Calculated properties

With DFT-PBE, we obtain for YTaO4 (space group C2/m, No. 12) (-3% uniaxial deformation along [100]) a total energy per atom referenced to zero strain of 7.531 meV atom⁻¹ and a tension-positive uniaxial stress of -4.997 GPa.